{"formula": "a-SiO₂ surface model carrying 1.4 free OH per square nanometre", "case": "one impact of a neutral 25 eV H atom, target at 0 K, bombarded at normal incidence, line of incidence 0.34 Å from O (0.6 Å below the surface) and 1.46 Å from Si (1.2 Å below), depth zero at the highest host atom, negative on the vacuum side", "xc": "r2SCAN molecular dynamics", "remark": "the slab is thin for this impact; one trajectory, not a mean; a learned potential made the glass", "projectile depth in the 5.2 fs snapshot [Å]": 0.42, "projectile depth in the 6.2 fs snapshot [Å]": 0.49, "projectile depth in the 15.8 fs snapshot [Å]": 1.17, "projectile depth in the 26.4 fs snapshot [Å]": 3.77, "projectile depth in the 37.8 fs snapshot [Å]": 8.43, "projectile depth in the 48 fs snapshot [Å]": 12.24}